First-principles data

BeCd4S5 (I-4) was studied in GGA-PBEsol, where its CBM effective mass equals 0.16 m_0.

NaCaAt3 (P63/mmc) was studied in r2SCAN+D3(BJ)-ATM, where its CBM effective mass equals 0.28 m_0.

Within GGA-PBEsol, AgAuInAlS2Se2 (C2) is found to have a CBM effective mass of 0.16 m_0.

Mg3GeC2N6 (C2/m) was studied in HSE, where its CBM effective mass equals 0.64 m_0.

In2TeSe (R3m) was studied in mBEEF, where its CBM effective mass equals 0.11 m_0.

LiGaSSe (Cm) was studied in optB88-vdW (remark: doubtful), where its CBM effective mass equals 0.17 m_0.

Within DFT-LDA, ScInAl2N4 (P-4m2) is found to have a CBM effective mass of 0.28 m_0.

Within rVV10, Al2InGaTe2SeS (Cm) is found to have a CBM effective mass of 0.21 m_0.

Sr2RuH6 (Fm-3m) was studied in optB88-vdW, where its CBM effective mass equals 0.73 m_0.

Bi3AsS3Te3 (Pm) was studied in rVV10 (remark: doubtful: the gap is so narrow that the bands may be inverted), where its CBM effective mass equals 0.27 m_0.

BaHfN2O8 (C2/m) was studied in GGA-PBEsol (remark: doubtful), where its CBM effective mass equals 1.42 m_0.

CsRbLi4BiSb (Pmm2) was studied in GGA-PBEsol, where its CBM effective mass equals 0.17 m_0.